At the B2GP-PLYP-D3(BJ)//ωB97X-D3(BJ) level, the gas-phase dissociative ionization e⁻ + ClCN → CCl⁺ + N + 2 e⁻ (parent molecule: cyanogen chloride) (remark: this method's mean absolute error is over its lab check's limit) shows a thermodynamic energy threshold E_thr at 0 K of 16.80 eV. According to PBE0-D3(BJ)//ωB97X-D3(BJ), dissociative electron capture by gaseous PbBr3 to give PbBr2 + Br⁻ (remark: not checked against measurements) has a thermodynamic energy threshold E_thr at 0 K of -2.29 eV. At the B2GP-PLYP-D3(BJ)//ωB97X-D3(BJ) level, the reaction ZrCl3(NH2)(g) + e⁻ → ZrCl2(NH2)⁺(g) + Cl⁻(g) + e⁻ (remark: not checked against measurements) shows a thermodynamic energy threshold E_thr at 0 K of 8.61 eV. At the ωB97M-V//ωB97X-D3(BJ) level, the reaction RuH2(CO)(g) + e⁻ → RuH2⁺(g, rearranged) + CO(g) + 2e⁻ (remark: not checked against measurements; unsure, as CCSD(T) disagrees) shows a thermodynamic energy threshold E_thr at 0 K of 9.51 eV. At the CCSD(T)//ωB97X-D3(BJ) level, the gas-phase ion-pair formation e⁻ + NiHBr → NiH⁺ + Br⁻ + e⁻ (remark: not checked against measurements) shows a thermodynamic energy threshold E_thr at 0 K of 8.13 eV. At the PBE0-D3(BJ)//ωB97X-D3(BJ) level, the gas-phase dissociative ionization e⁻ + HfCpF → HfF⁺ + Cp + 2 e⁻ (remark: not checked against measurements) shows a thermodynamic energy threshold E_thr at 0 K of 11.46 eV. According to PBE0-D3(BJ)//ωB97X-D3(BJ), the gas-phase dissociative electron attachment e⁻ + RhCp(NCMe) → Rh(NCMe) + Cp⁻ (NCMe: acetonitrile) (remark: not checked against measurements) has a thermodynamic energy threshold E_thr at 0 K of 1.31 eV. According to r2SCAN-D4//ωB97X-D3(BJ), the gas-phase electron-impact dissociative ionization TiF2Cl2 + e⁻ → F⁺ + TiFCl2 + 2e⁻ (remark: not checked against measurements) has a thermodynamic energy threshold E_thr at 0 K of 23.35 eV. According to B2GP-PLYP-D3(BJ)//ωB97X-D3(BJ), the gas-phase ion-pair formation e⁻ + V(NMe2)3 → V(NMe2)2⁺ + NMe2⁻ + e⁻ (remark: not checked against measurements; spin-contaminated) has a thermodynamic energy threshold E_thr at 0 K of 8.61 eV. According to PBE0-D3(BJ)//ωB97X-D3(BJ), the reaction HfH2Cl(g) + e⁻ → HfHCl⁺(g) + H⁻(g) + e⁻ (remark: not checked against measurements) has a thermodynamic energy threshold E_thr at 0 K of 9.65 eV. At the CCSD(T)//ωB97X-D3(BJ) level, the gas-phase dissociative electron attachment e⁻ + GaHMeCl → GaHCl⁻ + CH3 (remark: not checked against measurements) shows a thermodynamic energy threshold E_thr at 0 K of 1.25 eV. According to PBE0-D3(BJ)//ωB97X-D3(BJ), the gas-phase electron-impact dissociative ionization TiI + e⁻ → Ti⁺ + I + 2e⁻ (remark: not checked against measurements; includes a large, rough spin-orbit shift) has a thermodynamic energy threshold E_thr at 0 K of 9.76 eV.